DFT results

[r2SCAN+rVV10, from the Fermi surface] diantimony tetroxide (Fd-3m): average plasma frequency = 0.48 eV
[r2SCAN+rVV10] TlAgBi2SnSe3S2 (R3m): modulus of rigidity = 19 GPa, modulus of elasticity in tension = 52 GPa
[r²SCAN] cobalt nickel silicide Co3NiSi8 (Pm-3m): incompressibility = 195 GPa
[r²SCAN] tantalum copper silicide TaCuSi (P-62m), (11-20) slab: surface energy σ = 2.18 J/m2
[HSE06] lithium barium indium telluride LiBa2InTe3 (P63mc): calculated E_g = 1.90 eV
[r²SCAN] PdCd (P4/mmm): formation energy per atom = -0.46 eV per atom
[HSE06] magnesium tungsten molybdenum nitride Mg3W2Mo3N10 (P63/mmc): calculated E_g = 0.84 eV
[GGA-PBEsol] barium titanium oxide Ba2Ti6O (P-3m1): calculated E_g = 0.00 eV
[r²SCAN] ScTiNbB6 (P6mm): formation energy per atom = -1.02 eV per atom
[r2SCAN+rVV10] GeI2Br2 (F-43m): magnetic moment = 0.00 μB per atom
[G0W0@PBEsol] Al2CN (P-4m2), start: PBEsol: G0W0/PBEsol hot-electron lifetime at 2 eV = 22.0 fs, electron inelastic mean free path at 2 eV (G0W0 on top of PBEsol) = 12.8 nm, G0W0/PBEsol hot-hole lifetime at 2 eV = 3.4 fs, hole inelastic mean free path at 2 eV (G0W0 on top of PBEsol) = 1.4 nm, electron inelastic mean free path at 5 eV (G0W0 on top of PBEsol) = 3.6 nm
[HSE06] ZnGe5As2 (P-4m2): calculated minimum direct band gap = 0.07 eV, mass per unit volume = 5.24 g/cm3, energy above the convex hull of competing phases = 21 meV/atom
[r²SCAN] tungsten ruthenium phosphide WRuP (Pnma), (100) slab: surface energy σ = 2.08 J/m2
[GGA-PBEsol] Zn3(PO4)2 (R-3m): modulus of rigidity = 55 GPa, modulus of elasticity in tension = 147 GPa
[AMSET without the carriers' screening of phonons (r2SCAN's bands fitted to HSE06's, with spin-orbit coupling)] AgCuMgGeTe4 (I-4), temperature: 900, bands: hse06, carriers: holes, doping: 19: S (AMSET, p = 10¹⁹ cm⁻³, T = 900 K) = 427 uV/K
[r²SCAN] barium copper scandium sulfide BaCuScS3 (Cmcm): phonon thermal conductivity κ_ph in the direction where it is highest, from the Boltzmann equation with r2SCAN at 300 K = 4.31 W/(m K), direction-averaged phonon thermal conductivity of the isotopically pure crystal at 300 K from the Boltzmann transport equation with r2SCAN = 3.17 W/(m K), Γ_4ph/Γ_total of heat-carrying phonons at 300 K (r2SCAN, BTE) = 8.6 %, Λ at κ_cum/κ_L = 0.5 (r2SCAN phonon BTE, 300 K) = 16.8 nm, BTE-calculated LTC along the a axis at 300 K using r2SCAN = 4.31 W/(m K), r2SCAN lattice thermal conductivity κ_L in the b direction at 300 K from the phonon Boltzmann equation = 2.37 W/(m K)